Compound & Symmetry & Method & Reuss-averaged bulk modulus B_R at room temperature (ML potential) [GPa] & experimental value \\
\hline
Cu2P & Fm-3m, cubic & a learned potential, Reuss's bound at 300 K, on a structure that the potential relaxed and DFT didn't & 118.3 & - \\
Li5Pd6P6 & Im-3m, cubic & a learned potential, Reuss's bound at 300 K, on a structure that the potential relaxed and DFT didn't & 66.9 & - \\
scandium orthophosphate & Cmcm, orthorhombic & PET-OMAD, Reuss's bound at 300 K (on a structure that the potential relaxed and DFT didn't) & 60 & - \\
KPd3TlS2 & R-3m & PET-OMAD, Reuss's bound at 300 K (on a structure that the potential relaxed and DFT didn't) & 23 & - \\
La3MgO & Pm-3m, cubic & PET-OMat, Reuss's bound at 300 K, on a structure that the potential relaxed and DFT didn't & 52.1 & - \\
TbOs2SiC & Cmcm & PET-OMat, Reuss's bound at 300 K, on a structure that the potential relaxed and DFT didn't & 201.2 & - \\
Na4Mg4Bi3Sb & Pmc21 & a learned potential, Reuss's bound at 300 K, on a structure that the potential relaxed and DFT didn't & 29.5 & - \\
La4AlSe3 & Pm-3m, cubic & a learned potential, Reuss's bound at 300 K, on a structure that the potential relaxed and DFT didn't & 68.4 & - \\
Hf3AlN & Cmcm, orthorhombic & PET-OMAD, Reuss's bound at 300 K (on a structure that the potential relaxed and DFT didn't) & 133 & Hf3AlN (phase not stated): bulk modulus = 149 GPa (ceramic) \\
SrNi12B6 & R-3m, rhombohedral & a learned potential, Reuss's bound at 300 K, on a structure that the potential relaxed and DFT didn't & 172.5 & - \\
ZrMoP & P-62m, hexagonal & PET-OMAD, Reuss's bound at 300 K (on a structure that the potential relaxed and DFT didn't) & 187 & - \\
ScNbGaC & P63mc & PET-OMAD, Reuss's bound at 300 K (on a structure that the potential relaxed and DFT didn't) & 118 & - \\
Er2NiGe6 & Amm2, orthorhombic & a learned potential, Reuss's bound at 300 K, on a structure that the potential relaxed and DFT didn't & 87.7 & - \\
BeB2C2 & P212121 & a learned potential, Reuss's bound at 300 K, on a structure that the potential relaxed and DFT didn't & 155.2 & - \\
LaPdGe & Imm2, orthorhombic & a learned potential, Reuss's bound at 300 K, on a structure that the potential relaxed and DFT didn't & 84.9 & - \\
Th2PtGe2 & P6_3mc, hexagonal & PET-OMat, Reuss's bound at 300 K (on a structure that the potential relaxed and DFT didn't) & 90 & - \\